Calculated properties

With rev-vdW-DF2, we obtain for decomposition of adsorbed CCHCHCC to adsorbed CCHCHC and adsorbed atomic carbon on the Rh(100) surface (remark: this method missed its lab check) a transition-state energy relative to the adsorbed reactant of 0.86 eV.
With r²SCAN+rVV10//rev-vdW-DF2, we obtain for Ir(chd)* → Ir(cyclo[CH2CHCHCHCHCH])* + H* on Ir(211) (chd: 1,3-cyclohexadiene) (remark: the same calculation in rev-vdW-DF2 missed its lab check; the barrier may be far too high, as the path may not begin at the reactant's lowest pose) a transition-state energy relative to the adsorbed reactant of 0.31 eV.
With r²SCAN+rVV10//rev-vdW-DF2, we obtain for the reaction Ru(CH2CHCH2)2(cod)* → Ru(CH2CHCH2)2* + cod* on Ru(0001) precovered with 10.1 H per nm² (1.59 nm² cell, cod: 1,5-cyclooctadiene) (remark: the same calculation in rev-vdW-DF2 missed its lab check on clean surfaces' barriers; the search may have missed a lower arrangement of the layer; DFT didn't follow the whole path) a transition-state energy relative to the adsorbed reactant of 1.65 eV and an apparent activation energy relative to the gas-phase reactant of 0.02 eV.